DFT results

| compound | space group | theory | remark | density of states within about 0.4 eV of the Fermi level [states/eV per atom] | spin polarisation near the Fermi level [%] | largest spin moment on one atom [μB] | energy of mixing from VNi3 and VCu3 in the I4/mmm structure [meV/atom] |
|---|---|---|---|---|---|---|---|
| VCu$_2$Ni | I-4m2 | PBEsol | doubtful: it relaxed to a cell whose proportions differ from the given one's by over 8% | 0.991 | 12.81 | 0.719 | 32.60 |